Relaxed structures from a DFT study of an N vacancy near the interface of Si3N4 on Si(111)

They can include metastable forms and reference structures, such as a clean host or a free molecule. Learned potentials proposed many of the starting structures, and made any amorphous part.

A periodic cell (H50N165Si344, charge +1), relaxed in HSE06:
559
Lattice="11.5491 13.3358 0 -11.5491 13.3358 0 -0.9832 0.6514 26.3475" pbc="T T T"
Si 1.616 3.391 0.492
Si -4.106 6.504 0.45
Si -0.395 6.686 0.465
Si 1.61 16.732 0.491
Si -4.116 19.847 0.472
Si -0.4 20.027 0.471
Si 3.616 6.925 0.581
Si 3.615 20.261 0.564
Si -5.852 10.208 0.705
Si 1.783 10.187 0.657
Si 5.686 10.217 0.744
Si -0.326 13.656 0.721
Si 11.23 13.653 0.724
Si -6.263 16.937 0.71
Si 5.286 16.94 0.703
Si 1.788 23.522 0.653
Si -8.054 13.526 0.767
Si 3.489 13.533 0.773
Si -2.221 10.236 0.923
Si -2.222 23.576 0.935
Si -2.193 3.387 0.985
Si -2.2 16.727 0.992
Si -4.056 13.523 1.139
Si 1.649 5.687 1.19
Si 7.49 13.524 1.151
Si 1.648 19.027 1.186
Si -0.226 8.999 1.262
Si -0.225 22.339 1.267
Si -4.065 8.851 1.385
Si 7.48 8.858 1.401
Si -7.856 9.104 1.447
Si 3.685 9.105 1.461
Si -9.968 12.4 1.489
Si -6.076 12.405 1.541
Si 1.575 12.404 1.489
Si -6.101 19.098 1.537
Si 5.452 19.102 1.522
Si -2.212 5.665 1.587
Si 5.465 12.418 1.564
Si -8.058 15.722 1.568
Si 3.49 15.73 1.567
Si -4.279 15.815 1.607
Si 7.272 15.818 1.602
Si -2.214 19.004 1.595
Si -0.216 2.415 1.712
Si -0.22 15.752 1.713
Si -2.112 12.425 1.793
Si 9.439 12.43 1.799
Si 1.674 5.692 3.672
Si -0.22 9.016 3.717
Si 1.674 19.03 3.668
Si -0.218 22.353 3.719
Si -4.096 8.982 3.789
Si 7.454 8.984 3.801
Si 3.638 9.058 3.82
Si 3.643 22.393 3.81
Si -2.191 5.715 3.927
Si -9.913 12.399 3.861
Si -6.059 12.411 3.884
Si 1.632 12.4 3.862
Si 5.487 12.418 3.901
Si -7.988 15.727 3.914
Si 3.559 15.73 3.913
Si -4.157 15.756 3.945
Si 7.394 15.761 3.942
Si -6.034 19.086 3.897
Si -2.192 19.051 3.933
Si 5.517 19.088 3.886
Si -0.239 2.384 4.023
Si -0.241 15.721 4.023
Si -2.119 12.393 4.075
Si 9.432 12.396 4.08
Si 1.697 7.907 4.538
Si 1.701 21.244 4.534
Si 3.571 4.621 4.637
Si -2.145 7.951 4.618
Si -4.121 11.249 4.596
Si -7.971 11.274 4.61
Si 3.573 11.277 4.614
Si 7.428 11.253 4.601
Si 3.573 17.961 4.633
Si -2.143 21.288 4.621
Si -0.227 4.631 4.654
Si -6.019 7.958 4.675
Si 5.528 7.959 4.68
Si -0.212 11.212 4.683
Si -9.873 14.595 4.744
Si -6.058 14.624 4.708
Si -2.211 14.641 4.748
Si 1.675 14.597 4.744
Si 5.491 14.634 4.713
Si 9.337 14.644 4.749
Si -4.125 17.962 4.715
Si -0.225 17.967 4.653
Si 7.425 17.966 4.713
Si -0.209 24.549 4.683
Si 1.693 7.909 6.931
Si 1.696 21.246 6.929
Si -0.255 4.608 7.02
Si -2.169 7.94 6.983
Si -6.031 7.956 7.029
Si 5.516 7.956 7.031
Si -7.956 11.274 6.955
Si -4.135 11.276 6.972
Si -0.234 11.27 7.024
Si 3.588 11.277 6.957
Si 7.414 11.279 6.975
Si -7.961 17.936 7.024
Si -0.254 17.944 7.019
Si 3.59 17.939 7.021
Si -2.167 21.277 6.984
Si -0.23 24.607 7.022
Si -4.105 4.618 7.057
Si -9.87 14.607 7.089
Si -6.036 14.622 7.059
Si -2.208 14.616 7.097
Si 1.679 14.608 7.09
Si 5.512 14.628 7.062
Si 9.34 14.62 7.097
Si -4.105 17.95 7.057
Si 1.69 10.143 7.72
Si -2.195 10.174 7.712
Si -2.192 23.512 7.707
Si 1.692 23.479 7.719
Si -4.109 6.842 7.792
Si -0.233 6.826 7.759
Si 3.605 6.81 7.801
Si -6.048 10.185 7.8
Si 5.498 10.188 7.796
Si -11.809 13.513 7.841
Si -7.938 13.469 7.8
Si -0.258 13.511 7.845
Si 3.611 13.472 7.801
Si 1.658 16.847 7.85
Si 3.607 20.146 7.802
Si -4.109 20.176 7.786
Si -0.23 20.162 7.756
Si -2.188 3.499 7.866
Si 1.655 3.51 7.851
Si -4.14 13.486 7.865
Si 7.408 13.49 7.865
Si -6.017 16.846 7.86
Si -2.186 16.832 7.863
Si 5.533 16.851 7.863
Si -2.199 10.174 10.035
Si 1.686 10.175 10.043
Si -2.195 23.514 10.028
Si 1.688 23.511 10.044
Si -4.133 6.826 10.142
Si -0.235 6.813 10.106
Si -7.921 13.458 10.134
Si 3.629 13.461 10.135
Si -0.231 20.149 10.103
Si -4.132 20.16 10.133
Si -2.204 3.473 10.245
Si 1.643 3.513 10.229
Si 3.622 6.782 10.169
Si -6.054 10.183 10.165
Si 5.493 10.186 10.159
Si -11.803 13.548 10.212
Si -0.252 13.544 10.218
Si -5.983 16.84 10.246
Si -2.203 16.806 10.24
Si 5.567 16.845 10.25
Si 1.645 16.851 10.227
Si 3.625 20.118 10.172
Si -4.149 13.476 10.26
Si 7.399 13.48 10.26
Si -0.253 9.072 10.717
Si -0.253 22.407 10.714
Si 3.558 9.021 10.835
Si -4.102 9.061 10.841
Si -7.94 15.69 10.834
Si 3.611 15.693 10.835
Si -4.101 22.399 10.816
Si 3.558 22.356 10.84
Si -2.193 5.734 10.873
Si -9.857 12.39 10.881
Si -2.174 12.361 10.884
Si 1.698 12.387 10.887
Si 9.374 12.365 10.879
Si -2.191 19.069 10.861
Si 1.681 5.75 11.008
Si 1.683 19.087 11.011
Si -0.279 2.436 11.124
Si -6.076 12.357 11.114
Si 5.473 12.358 11.113
Si -0.277 15.772 11.119
Si -6 19.057 11.098
Si 5.55 19.058 11.11
Si -4.103 15.677 11.159
Si 7.446 15.68 11.163
Si -0.286 9.07 13.006
Si -0.288 22.409 13.003
Si 3.466 9.035 13.15
Si -7.948 15.686 13.131
Si 3.603 15.689 13.132
Si -4.151 22.418 13.128
Si -2.197 5.794 13.193
Si -4.156 9.075 13.16
Si -2.169 12.333 13.207
Si 9.378 12.338 13.2
Si -9.884 12.448 13.22
Si 1.676 12.439 13.228
Si -2.199 19.128 13.18
Si 3.465 22.375 13.155
Si 1.766 5.794 13.397
Si 1.77 19.135 13.401
Si -5.956 19.069 13.54
Si -0.303 2.56 13.564
Si -6.154 12.313 13.552
Si 5.399 12.315 13.553
Si -4.083 15.629 13.635
Si 7.466 15.633 13.64
Si -0.299 15.896 13.555
Si 5.596 19.069 13.556
Si -2.188 8.035 13.882
Si -0.197 11.242 13.892
Si -2.197 21.369 13.864
Si -0.205 24.582 13.889
Si -6.121 8.09 14.003
Si 5.442 8.095 13.971
Si -4.103 11.243 14.017
Si 7.449 11.242 14.006
Si -9.883 14.701 14.038
Si 1.67 14.697 14.032
Si 1.523 8.05 14.073
Si -7.904 17.818 14.08
Si 3.646 17.816 14.09
Si 1.517 21.391 14.077
Si -0.258 5.021 14.209
Si -8.168 11.115 14.176
Si 3.4 11.101 14.189
Si -0.259 18.361 14.199
Si -3.913 4.643 14.339
Si -2.014 14.39 14.293
Si 9.527 14.386 14.301
Si -6.233 14.546 14.336
Si 5.318 14.55 14.339
Si -3.923 17.98 14.317
H -3.919 11.05 15.488
H 7.636 11.037 15.476
N -1.866 8.208 15.601
N -6.167 8.709 15.621
N 5.445 8.755 15.581
N 0.157 11.207 15.634
N -1.906 21.548 15.592
N 0.127 24.539 15.631
N -9.592 14.797 15.746
N 1.959 14.791 15.739
N -8.004 17.225 15.689
N 3.54 17.217 15.695
N -0.545 5.857 15.825
N 1.042 8.413 15.801
N -8.561 10.446 15.818
N 3.023 10.409 15.843
H -4.446 15.48 15.796
H 7.122 15.451 15.802
N -0.567 19.208 15.81
N 1.013 21.757 15.8
N -1.699 13.572 15.857
N 9.826 13.555 15.862
H -2.171 22.468 15.931
N -3.448 4.779 16.032
H -2.169 9.102 15.97
N -3.475 18.139 16.013
H 6.269 8.497 16.116
N -6.769 14.572 16.067
N 4.782 14.573 16.069
H -5.401 8.386 16.205
Si -0.421 7.599 16.314
Si 1.333 10.086 16.321
Si -8.2 15.588 16.307
Si 3.344 15.583 16.31
Si -0.452 20.947 16.3
Si 1.315 23.431 16.322
H -10.022 14.133 16.391
H 1.536 14.123 16.384
Si -1.83 4.995 16.648
Si 4.353 9.549 16.624
Si -7.25 9.575 16.629
Si -1.86 18.351 16.619
H -0.285 3.177 16.685
Si -0.58 12.388 16.658
H -0.313 16.539 16.666
Si -0.611 25.702 16.668
N -4.399 15.589 16.806
N 7.178 15.555 16.813
N -1.257 3.381 16.877
N -1.285 16.743 16.856
Si -2.777 13.36 17.2
Si 8.748 13.354 17.202
Si -4.45 17.28 17.248
N -4.5 13.015 17.27
N 7.029 13.002 17.269
Si 7.122 17.253 17.261
Si -7.508 17.74 17.273
Si 4.042 17.723 17.283
Si -5.604 14.486 17.37
Si 5.938 14.489 17.375
H -3.349 7.907 17.54
N 5.649 17.919 17.513
N -5.909 17.979 17.515
H 3.246 20.96 17.515
H -3.483 21.214 17.513
H 3.471 7.486 17.571
H -8.046 12.41 17.57
H 3.529 12.382 17.578
H 2.032 5.494 17.693
N 5.237 10.541 17.715
N -6.327 10.573 17.681
N -1.87 11.913 17.676
N -10.93 13.03 17.737
N 0.659 13.038 17.729
H 2.023 18.775 17.666
N -1.923 25.209 17.669
N 3.87 8.398 17.808
N 3.666 21.842 17.795
N -8.28 16.233 17.888
N 3.263 16.21 17.893
N 2.979 5.566 18.045
N 1.022 10.378 18.026
Si -4.932 11.508 18.04
Si 6.615 11.51 18.046
N 2.959 18.866 18.04
N -0.768 21.512 18.036
N 0.977 23.721 18.024
N -0.691 8.145 18.052
N -2.035 19.179 18.128
N -1.987 5.812 18.158
H -11.278 13.857 18.214
H 0.314 13.865 18.209
Si -1.894 2.696 18.3
Si -1.915 16.063 18.284
Si -2.344 20.804 18.336
Si -2.267 7.44 18.397
N -2.166 14.387 18.431
N 9.388 14.354 18.44
N 7.804 10.311 18.549
N -3.691 10.368 18.537
N -8.34 12.146 18.503
N 3.23 12.13 18.514
N -3.363 3.596 18.645
N -3.386 16.967 18.632
Si -10.005 11.921 18.709
Si 1.56 11.922 18.707
H -1.471 18.792 18.876
H -1.55 5.357 18.95
Si 0.107 9.325 19.041
N -6.421 14.769 19.006
N 5.134 14.768 19.017
Si 0.067 22.667 19.041
Si -2.295 11.217 19.146
H 0.128 16.883 19.15
Si -2.331 24.515 19.148
H 0.154 3.485 19.175
Si -7.097 11.159 19.177
Si 4.471 11.161 19.195
Si -7.107 8.384 19.303
N -5.415 8.114 19.376
Si 4.528 8.385 19.358
Si -7.779 15.89 19.444
N -0.61 16.252 19.428
N -0.591 2.862 19.453
N -5.662 12.072 19.481
N 5.897 12.067 19.493
H -4.223 14.415 19.535
H 7.327 14.398 19.536
Si 3.768 15.897 19.454
Si -4.197 9.252 19.675
Si 3.089 18.915 19.75
Si -4.33 22.593 19.719
Si 3.132 5.574 19.754
Si -2.864 14.014 19.941
Si 8.687 13.988 19.946
H -9.893 15.058 19.921
H 1.628 15.13 19.923
N -3.066 7.78 19.994
N -1.18 10.152 20.008
N -3.184 21.133 19.953
N -1.228 23.468 20.012
Si -3.75 4.167 20.175
N 3.826 7.111 20.193
Si -5.975 13.588 20.164
Si 5.596 13.593 20.171
Si -3.757 17.559 20.152
N 3.712 20.465 20.152
N -4.925 5.411 20.298
N 1.236 8.997 20.348
N -7.424 9.816 20.265
N 4.218 9.794 20.3
N -2.948 12.336 20.32
N 8.57 12.306 20.307
N -7.471 17.493 20.274
N 4.075 17.498 20.275
N -4.973 18.808 20.262
N -10.046 11.957 20.442
N 1.517 11.963 20.439
N 1.169 22.327 20.352
N 1.607 6.123 20.548
Si -4.711 7.014 20.474
N -9.094 15.322 20.49
N 2.445 15.317 20.497
N 1.532 19.443 20.534
Si -4.763 20.39 20.537
Si 2.266 7.699 20.847
H -2.464 7.887 20.816
Si 2.205 21.025 20.829
H -2.582 21.273 20.778
N -2.253 4.515 20.929
N -2.272 17.895 20.926
Si -1.169 3.144 21.024
Si -1.187 16.518 20.998
N -2.39 15.178 21.142
N -4.334 9.933 21.212
N 7.154 9.923 21.249
N 9.171 15.136 21.157
N -4.762 16.633 21.223
N 6.777 16.564 21.229
Si 5.518 17.748 21.226
Si -6.047 17.768 21.227
N -7.177 12.946 21.26
N 4.379 12.962 21.259
Si 1.373 10.487 21.367
Si 1.357 23.815 21.369
Si -8.783 12.506 21.616
Si 2.772 12.527 21.61
N -5.008 14.042 21.557
N 6.588 13.975 21.57
Si -3.791 11.539 21.71
Si 7.72 11.563 21.72
N 0.358 3.925 21.779
Si -1.322 10.094 21.785
N 0.32 17.262 21.781
Si -1.345 23.43 21.786
Si 0.695 5.581 21.9
Si 0.661 18.918 21.9
Si -7.782 9.652 22.03
Si -3.945 15.329 21.96
Si 7.619 15.294 21.976
N -5.012 7.356 22.145
Si 3.783 9.65 22.088
Si -9.463 15.3 22.203
Si 2.082 15.304 22.21
N -5.043 20.716 22.182
N -8.817 10.933 22.336
N 2.759 10.942 22.315
N 2.76 8.26 22.397
N 2.723 21.603 22.375
Si -2.1 5.044 22.512
N -0.815 6.21 22.512
Si -4.943 8.98 22.54
N 0.167 10.425 22.516
Si -2.121 18.39 22.523
N -0.841 19.555 22.524
N 0.138 23.773 22.513
N -2.411 11.161 22.596
Si 5.486 13.148 22.575
Si -6.056 13.152 22.56
Si -4.955 22.33 22.614
N -2.448 24.494 22.589
N -1.924 8.694 22.755
N -9.116 13.681 22.76
N 2.434 13.684 22.768
N -1.958 22.035 22.761
N -6.363 18.332 22.875
N 5.208 18.32 22.872
N -5 11.91 22.985
N 6.521 11.896 23.015
H 2.623 5.488 23.121
N -6.463 9.569 23.052
N 5.076 9.563 23.133
H 2.594 18.82 23.117
N -10.935 15.266 23.182
N 0.609 15.271 23.186
N -8.208 16.032 23.248
N -3.467 5.521 23.315
N 1.704 5.891 23.286
N 3.341 16.037 23.251
N -3.492 18.872 23.323
N 1.677 19.228 23.282
N -1.584 3.602 23.373
Si -5.071 6.112 23.388
N -1.606 16.958 23.39
Si -5.098 19.438 23.425
Si 0.117 3.534 23.482
Si 0.094 16.871 23.484
Si -1.052 7.474 23.65
N 7.821 15.241 23.671
N -3.742 15.259 23.656
Si -1.069 20.818 23.657
Si 1.984 7.541 23.793
Si -2.634 9.918 23.785
Si 1.968 20.885 23.773
Si -2.641 23.268 23.8
N -6.581 13.908 24.008
N 4.967 13.922 24.01
Si -8.246 14.414 24.025
Si 3.301 14.426 24.032
Si -7.155 17.186 24.011
Si 4.407 17.194 24.004
N 0.439 8.208 24.132
N -4.256 9.544 24.067
Si -5.591 10.672 24.055
Si 5.951 10.687 24.113
N 0.421 21.553 24.13
N -4.257 22.894 24.116
Si 0.197 9.942 24.18
Si 0.192 23.288 24.174
Si -2.407 2.673 24.578
Si -5.188 14.866 24.554
Si 6.367 14.869 24.566
Si -2.425 16.014 24.581
N -1.371 10.158 24.905
Si -10.952 15.056 24.893
Si 0.591 15.063 24.897
N -5.946 16.321 24.878
N 5.612 16.326 24.881
N -1.373 23.513 24.905
Si -3.174 5.706 24.999
H 3.906 7.987 24.984
H -9.518 11.19 24.965
H 2.023 11.207 24.971
Si -3.187 19.048 25.012
H 3.892 21.326 24.961
N -4.795 6.451 25.149
N -1.846 6.873 25.128
N -1.865 20.219 25.136
N 0.638 3.498 25.155
N 2.971 7.651 25.186
H -6.587 12.262 25.216
N 0.627 16.838 25.156
H -5.267 16.991 25.231
H 6.292 17.001 25.223
N -4.814 19.793 25.165
N 2.959 20.988 25.168
N -1.184 1.476 25.344
N 1.135 10.829 25.27
H -1.412 11.079 25.32
H 4.967 12.289 25.262
N -1.196 14.818 25.343
H -8.169 18.907 25.329
H 3.387 18.912 25.319
N 1.134 24.17 25.265
H -1.41 24.433 25.323
N -6.467 11.261 25.372
N 5.07 11.286 25.413
N -9.382 14.335 25.378
N 2.164 14.341 25.382
N -7.663 18.032 25.397
N 3.888 18.035 25.391
N -2.983 4.039 25.584
H -3.871 13.333 25.6
H 7.675 13.328 25.612
N -3.005 17.381 25.59
H -3.392 11.271 25.832
H 8.155 11.278 25.843
N -4.466 14.11 25.856
N 7.067 14.094 25.865
